DFT results

r²SCAN on HSE06 geometries predicts that B on Si's site next to O on N's site in beta-Si3N4 (P63/m) (charge -1, spin 1/2, on the N site with 3 Si at a mean 1.74 Å, about C1 symmetry, nucleus: N with 1 B at 1.54 Å and 2 Si at 1.70 to 1.71 Å, 1.54 Å from the atom with the most spin) (remark: this charge is never the stable one) has a quadrupole coupling eQVzz/h of ¹⁴N of -2.33 MHz and a net spin on the atom (in its Voronoi cell) of 0.041 electrons.